spin-polarized r2SCAN+rVV10 on geometries relaxed without spin run on shorted metal-ferroelectric-metal structure of Pca2_1 Hf₀.₅Zr₀.₅O₂(001) with Ti-terminated TiN(111) as top and bottom electrodes, 8 cation planes thick, ordered alloy, rock-salt TiN strained to fit the film, abrupt single-domain model, polarization counted from cubic fluorite, with 1/2 O removed and 1/2 F added for each outermost cation at its top interface (remark: not checked against measurements) finished: [E(P↑) − E(P↓)]/A = -0.19 J/m^2
PBEsol with a finer k-mesh on r2SCAN+rVV10 geometries run on ferroelectric t-BaTiO₃(001) (P4mm) between (001)-oriented platinum plates with no voltage across them, thickness 17 cation planes, BaO ends, fcc Pt electrodes strained to the ferroelectric, ideal sharp monodomain model, complete Sr replacement of the top interface's outermost cations (remark: not checked against measurements) finished: [E(P↑) − E(P↓)]/A = 0.39 J/m^2
PBEsol with a finer k-mesh on r2SCAN+rVV10 geometries run on shorted FeCAP made of (001)-oriented Pca21 HfO₂ and Mo(110) electrodes, 8 cation planes thick, bcc Mo strained to fit the film, abrupt single-domain model, polarization counted from cubic fluorite, with 1/2 O removed and 1/2 N added for each outermost cation at its top interface (remark: not checked against measurements) finished: [E(P↑) − E(P↓)]/A = -0.01 J/m^2
spin-polarized r2SCAN+rVV10 on geometries relaxed without spin run on shorted metal-ferroelectric-metal structure of Pca2_1 HfO₂(001) with Ti-terminated TiN(111) as top and bottom electrodes, 8 cation planes thick, rock-salt TiN strained to fit the film, abrupt single-domain model, polarization counted from cubic fluorite, with 1/2 F added for each outermost cation at its top interface (remark: not checked against measurements) finished: [E(P↑) − E(P↓)]/A = -0.21 J/m^2
PBEsol on r2SCAN+rVV10 geometries run on shorted FeCAP made of (001)-oriented Pca21 ZrO₂ and Mo(110) electrodes, 8 cation planes thick, bcc Mo strained to fit the film, abrupt single-domain model, polarization counted from cubic fluorite, with 1 O removed for each outermost cation at its top interface (remark: not checked against measurements; an energy is sensitive to the k-mesh) finished: [E(P↑) − E(P↓)]/A = 0.21 J/m^2
PBEsol with a finer k-mesh on r2SCAN+rVV10 geometries run on shorted thin-film capacitor of wurtzite-structured Al₀.₆₇Sc₀.₃₃N(0001) with Ti-terminated TiN(111) as top and bottom electrodes, 8 cation planes thick, ordered alloy with zigzag chains of the rarer cation, rock-salt TiN strained to fit the film, abrupt single-domain model, with W in place of the metal of the electrode's first plane at its top interface (remark: not checked against measurements; the electrode is strained by up to 5.6%; an electrode reconstructed) finished: [E(P↑) − E(P↓)]/A = -0.97 J/m^2
PBEsol with a finer k-mesh on r2SCAN+rVV10 geometries run on short-circuited metal-insulator-metal stack (metal: Pt(111), insulator: wurtzite Al₀.₆₇Sc₀.₃₃N(0001)), 8 cation planes thick, ordered alloy with zigzag chains of the rarer cation, fcc Pt strained to fit the film, abrupt single-domain model, with Ti in place of the metal of the electrode's first plane at its top interface (remark: not checked against measurements; an electrode reconstructed) finished: [E(P↑) − E(P↓)]/A = 2.93 J/m^2
LDA on r2SCAN+rVV10 geometries run on a shorted capacitor of polar (Pca21) Hf0.5Zr0.5O2 (001) between Ta-ended TaN(111) electrodes, 8 cation planes thick, ordered alloy, rock-salt TaN strained to fit the film, abrupt single-domain model, polarization counted from cubic fluorite, with 1/2 O removed and 1/2 N added for each outermost cation at its top interface (remark: not checked against measurements; an electrode reconstructed) finished: [E(P↑) − E(P↓)]/A = 0.79 J/m^2